HSE06 gives an As vacancy near the Al$_{2}$O$_{3}$/cation-terminated In$_{0.5}$Ga$_{0.5}$As(001) interface (1.9 Å into the In0.5Ga0.5As from interface 2, the lower cation-terminated (001) face of In0.5Ga0.5As against Al2O3, at a site bonded to 2 Ga + 2 In) (remark: one site in one model; one charge is only metastable; the defect moves or rebonds away from this site; includes a wider rearrangement of the stack; this method missed its lab check) a thermodynamic charge transition level ε(-1/-3) referenced to the In$_{0.5}$Ga$_{0.5}$As valence band maximum of 1.26 eV, an energy from the -1/-3 defect transition level up to the In$_{0.5}$Ga$_{0.5}$As CBM of -0.74 eV, a thermodynamic transition level ε(-1/-3) relative to the valence band maximum of amorphous Al$_{2}$O$_{3}$ of 3.18 eV, a conduction band minimum of amorphous Al$_{2}$O$_{3}$ minus the (-1/-3) charge transition level of 2.26 eV, a thermodynamic charge transition level ε(-2/-3) referenced to the In$_{0.5}$Ga$_{0.5}$As valence band maximum of 0.84 eV and an energy from the -2/-3 defect transition level up to the In$_{0.5}$Ga$_{0.5}$As CBM of -0.32 eV.